DFT results

Compound; Symmetry; Case; Method; VBM depth below vacuum [eV]
MgSnN2; R-3m; (10-14) surface; r2SCAN+rVV10; 4.7
Ag2PbP2O7; P-1; (01-1) surface; r2SCAN meta-GGA; 6.4
CaSn(BO3)2; R-3; (01-12) surface; r2SCAN meta-GGA; 7.7
cubic Y2O3(111) surface; -; -; r2SCAN+U+rVV10; 5.7